When a surface Pt atom (bonded to 9 Pt, and to N of the adsorbate; 0.2 Å above the adsorbate-free surface's top heavy atom) beside intact adsorbed pyridine on clean Pt(111) surface (areal coverage of 0.94 per square nanometer) is calculated with r2SCAN ΔSCF on r2SCAN+rVV10 geometries (remark: its lab check passed, but had no case like this), the Pt 4f7/2 binding energy (referenced to the Fermi level, calibrated to one measured line) is 71.19 eV, the Pt 4f7/2 CLS relative to the substrate component is 0.13 eV, the initial-state component of the Pt 4f7/2 binding energy shift with respect to the substrate line is -0.06 eV and the Pt 4f7/2 XPS shift due to final-state effects, measured from the substrate's own peak is 0.19 eV.